First-principles data

[PBEsol ΔSCF on r²SCAN+rVV10 geometries] bare C54-TiSi2(001), Cl atom (bonded to Si) of intact adsorbed SiHCl3, coverage 0.64 per nm² (remark: not checked against measurements; the thin slab distorts; the surface is metastable, as it has a lower form; at best metastable, as a reacted form is lower; a charge-transfer final state, so the main line may lie higher): BE(Cl 2p3/2) + Φ(adsorbate-free surface) − BE(Cl 2p3/2, Cl bonded to Si in SiHCl3 gas) = -1.78 eV
[ωB97M-V//ωB97X-D3(BJ)] gaseous Hf(NMe2)(OH)2, name: (dimethylamido)dihydroxohafnium: Hf 5d weight in the hole orbital created by vertical ionization = 54 %, Hf 6s weight in the hole orbital created by vertical ionization = 40 %, residual weight of the vertically ionized orbital after projecting out the occupied free-atom shells = 5 %, RMS radius of the orbital vacated by vertical ionization = 1.7 Å
[PBE0-D3(BJ)//ωB97X-D3(BJ)] gas-phase dissociation TaF5(py) → TaF5 + pyridine, py: pyridine (remark: not checked against measurements): bond dissociation energy D_0 = 1.39 eV
[harmonic transition-state theory on rev-vdW-DF2] surface step NH3* + O* ⟶ NH2* + OH* on CoSi2(111) terminated by Si (remark: this method missed its lab check on barriers): lg(k_rev/s⁻¹) at 300 °C, site-normalised, unit coverages = 7.9
[DFT (r2SCAN)] Pt interstitial in a-TaN, optimized from starting points in the largest free-volume pockets, avg. over sites (remark: a learned potential made the glass): QB(Pt) at the TS of the lowest-Ea hop = -0.56 e, Bader volume of Pt at the transition state of the easiest hop = 20.4 Å^3, m_Pt at the transition state (TS) of the lowest-barrier hop = 0.0 μB, nearest-neighbor distance of Pt at the saddle point of the lowest-barrier hop = 2.08 Å
[HSE06 (relaxed in HSE06)] F_O defect in a-Ga-Zn-O (Ga/Zn = 1/5), n-type limit (EF at the CBM), chemical potentials set by ½F2 and ½O2, original first shell of the O site: Ga at 1.84 Å, Zn at 1.96, 2.06 and 2.15 Å (remark: a learned potential made the glass; not checked against measurements; one site in one model): defect formation energy, q = +1 = -0.24 eV
[r²SCAN+rVV10//rev-vdW-DF2] SiCl2F2* → SiClF2* + Cl* on Ru/Si-terminated RuSi(110) with the CsCl structure (remark: not checked against measurements): reaction energy relative to isolated adsorbed species, without coadsorbate interactions = -0.93 eV
[RPBE] N solute atom at the Σ3 (112) symmetric tilt grain boundary about [1-10] in fcc Rh, Γ = 1/0.71 atoms/nm² (remark: the same calculation in r2SCAN missed its lab check): solute binding energy at the most stable site relative to an interstitial site in bulk Rh, negative if bound = -0.65 eV
[DFT (PBEsol)] (101) surface of α-cristobalite SiO2 with 4.9 Q³ silanols/nm², band of the Si-O stretch of OH bonded to Si (mixed with the motion of the slab's own bonds; the lower in wavenumber of 2 such; one mode per cell) at the reacting site after the step O-H* + HfCl4 → O-HfCl3* + HCl, in-plane cell area of 1.6 nm² (remark: such values missed their lab check in r2SCAN+rVV10; the product may have lower forms): harmonic vibrational frequency = 911 1/cm
[rev-vdW-DF2] the reaction (EtCp)* → cyclo[C(CHCH3)CHCHCHCH]* + H* on Ru(0001): breaking C-H bond distance at the TS = 1.46 Å, magnitude of the imaginary vibrational wavenumber at the saddle point, slab kept rigid = 839 1/cm, net Bader charge of the adsorbate at the transition state = -0.40 e, ZPE difference between transition state and initial state = -0.12 eV
[DFT (r2SCAN)] carborundum (SiC) (F-43m, No. 216), perfect dislocation of pure screw character, Burgers vector 1/2⟨110⟩, line along ⟨110⟩, core structure: shuffle set, in the middle of a six-membered ring, dipole array with cores 15 Å apart (remark: not checked against measurements): E_core (rc = b) = 1.199 eV/Å, E_core + Eel per unit length of dislocation = 2.178 eV/Å, coefficient of ln(R/rc) in the elastic energy per unit length = 0.899 eV/Å, dislocation excess volume per unit length = 1.4 Å³/Å
[PBE0-D3(BJ) on r²SCAN+rVV10 geometries] a-MgSiO3, reaction Si-O + HF → Si-F + H-O of one molecule with one Si-O bond, at a representative 1.61 Å Si–O bond, with the attacked Si coordinated by 4 O, and the leaving O by 2 Si and 1 Mg at 126° and 130° to that bond (remark: barely checked against measurements; a learned potential made the glass; other bonds change too; probably about 0.2 eV too low, to judge by coupled cluster on molecules; the search is unsure in glasses with a metal; includes the molecule's move from another atom, where it may react more easily; the attacked bond doesn't fully break; a higher saddle may lie on the way): activation energy relative to the molecule's lowest-energy state next to the bond = 1.45 eV
[r²SCAN+rVV10] short-circuited Cu(111)/wurtzite Al0.86Sc0.14N(0001)/Cu(111) capacitor, 8 cation planes thick, ordered alloy with zigzag chains of the rarer cation, fcc Cu strained to fit the film, abrupt single-domain model, at the interface that the polarization points toward (remark: not checked against measurements): interplanar distance from the film's interfacial cation layer to the nearest electrode plane = 2.39 Å, buckling of the first electrode layer = 0.46 Å, σ_Bader (electrode half next to the interface) = -5.03 e/nm², average Bader charge per N atom in the film's outermost N layer = -2.32 e, maximum N–cation rumpling at the film's termination (positive for N outward) = -0.53 Å
[hybrid DFT (HSE06)] Ga dangling bond (backed by three N) with Si in place of the Ga near the interface of Al2O3 on Al0.25Ga0.75N(0001), interface 1 (Al2O3 on Ga-polar Al0.25Ga0.75N(0001)), 0.8 Å into the Al0.25Ga0.75N (remark: one site in one model; the defect moves or rebonds away from this site; its depth differs with its charge; a hybrid's energy for a metal is a doubtful reference; not checked against measurements): passivation reaction energy (negative if exothermic) exchanging atoms with Si and α-Ga (Fermi level at mid-gap of Al0.25Ga0.75N) = -0.35 eV
[r²SCAN + a Boltzmann size-effect model] LuNi4B (P6/mmm, No. 191), (11-20) single crystal, transport along [0001], fully diffuse surface scattering (p = 0) (remark: not checked against measurements; its bulk resistivity comes from a calculation that missed its lab check): square-wire resistivity at 295 K and 5 nm linewidth = 18.3 uOhm cm, square-wire resistivity at 295 K and 10 nm linewidth = 14.1 uOhm cm, square-wire resistivity at 295 K and 20 nm linewidth = 12.0 uOhm cm
[DFT (r2SCAN)] hexagonal La2O3 (P-3m1), interstitial H next to interstitial O, in its lowest form at each charge (remark: the same atoms are lower as another defect; the pair may not be bound; the supercell may bias an open shell's anisotropy; not checked against measurements): P_min (q = +2, EF at VBM), lowest principal value of the elastic dipole tensor Pij (P > 0 for expansion) = 13.2 eV, intermediate principal value of the elastic dipole tensor (positive = expansive) for charge state +2, Fermi level at the VBM = 16.4 eV, maximum principal elastic dipole, charge +2, EF − E_VBM = 0 (positive for expansion) = 19.1 eV
[PBE0-D3(BJ)//ωB97X-D3(BJ)] the gas-phase dissociative electron attachment e⁻ + WO2F2 → WOF2 + O⁻ (remark: not checked against measurements): 0 K thermochemical limit for the reaction = 5.68 eV
[HSE06 on r²SCAN geometries] amorphous indium gallium zinc oxide with an atomic ratio of In:Ga:Zn = 1:3:2, O atom (bonded to 1 Ga and 4 Zn; to 4 Zn without the defect; 3.57 Å from the defect) at interstitial H (charge -1; as H on metal; nearest metals Zn at 1.6 Å, Ga at 2.2 Å, Zn at 2.7 Å, Ga at 2.9 Å and In at 3.0 Å) (remark: such values missed their lab check; a learned potential made the glass; usually not the lowest form at this charge): ¹⁷O quadrupolar coupling constant C_Q = 3.78 MHz
[DFT (PBEsol)] Y,Ge-codoped polar orthorhombic (Pca2_1) Hf0.5Zr0.5O2 with Y on 6.25% and Ge on 3.12% of the cation sites and compensating vacancies on 1.56% of the O sites, zero stress, single Zr15Hf14Y2GeO63 SQS cell, homogeneous polarization switching with polar and spacer layers interchanged (remark: the same calculation in r2SCAN+rVV10 missed its lab check; real films switch at far lower fields): intrinsic Ec from the steepest slope of the path (forward) = 8.2 MV/cm, ideal coercive field from the steepest point of the switching energy profile, backward = 6.9 MV/cm
[DFT (PBEsol)] Ta solute atom in the [001]-tilt Σ5 (210) symmetric grain boundary of bcc Mo, Γ = 1/0.89 atoms/nm² (remark: the same calculation in r2SCAN missed its lab check): energy change on moving the solute from a substitutional site in bulk Mo to the most stable segregation site = -0.13 eV
[DFT (PBEsol)] h-BN-like AlN with 16.7% Ga substitution on the cation sublattice, layers constrained to be planar, fully relaxed, single Al40Ga8N48 SQS (remark: not checked against measurements): energy referenced to the wurtzite polymorph = 256.5 meV per formula unit
[scalar-relativistic r²SCAN] single gas-phase pair of neutral Al and Sb atoms, lowest-lying state found, unrestricted orbitals: N↑ − N↓ at 0.6 Å separation = 2, N↑ − N↓ at 0.7 Å separation = 0.00, N↑ − N↓ at 0.8 Å separation = 0.00, N↑ − N↓ at 0.9 Å separation = 0.00, N↑ − N↓ at 1 Å separation = 0.00, N↑ − N↓ at 1.1 Å separation = 0.00
[scalar-relativistic r²SCAN] single gas-phase pair of neutral Zn and La atoms, lowest-lying state found, unrestricted orbitals: N↑ − N↓ at 0.3 Å separation = 1, N↑ − N↓ at 0.35 Å separation = 1, N↑ − N↓ at 0.4 Å separation = 1, N↑ − N↓ at 0.45 Å separation = 3, N↑ − N↓ at 0.5 Å separation = 3, N↑ − N↓ at 0.6 Å separation = 5
[r²SCAN+rVV10] wurtzite GaN with 8.33% Y on the cation sublattice, (0001) growth plane, +1% biaxial strain, disorder represented by a single quasi-random Ga44Y4N48 supercell (remark: not checked against measurements): unit-cell edge length a = 3.264 Å, unit-cell parameter c = 5.177 Å